CuTa2Se4 (Pmn2_1, #31) was studied in r2SCAN, where its density equals 8.57 g/cm3, its energy relative to competing phases equals 11 meV/atom, its cohesive energy (E_coh) equals 5.07 eV atom⁻¹ and its total DOS at the Fermi energy equals 0.29 per eV per atom.
Within r²SCAN+rVV10, Rb2Te (P-3m1) is found to have a density of 3.80 g/cm3 and a cohesive energy (E_coh) of 2.46 eV atom⁻¹. Experimentally, Rb2Te (phase not stated) has a density of 3.62 g/cm³ (pycnometric).
Mo3Se4 (R-3) was studied in r2SCAN, where its density equals 6.46 g/cm3, its energy relative to competing phases equals 38 meV/atom, its cohesive energy (E_coh) equals 4.46 eV atom⁻¹ and its total DOS at the Fermi energy equals 0.51 per eV per atom. As measured, Mo3Se4 (R-3) has a density of 6.8 g/cm³ (X-ray density from lattice parameters).
Within r²SCAN+rVV10, Bi2SbTe3 (P-3m1, #164) is found to have a density of 7.47 g/cm3, an energy relative to competing phases of 7 meV/atom, a cohesive energy (E_coh) of 2.78 eV atom⁻¹ and a total DOS at the Fermi energy of 0.02 per eV per atom.